DFT results

- rhombohedral Al₂PbBr₆ [R3]: HSE06+D3 computed band gap 3.32 eV
- AgHg2BSe2S2 [Pmn21]: PBEsol+D3(BJ) computed band gap 0.51 eV
- hexagonal KICl₂ [P6₃/mmc]: PBEsol computed band gap 2.07 eV
- cubic V₇Rh [Im-3m]: HSE06 computed band gap 0.00 eV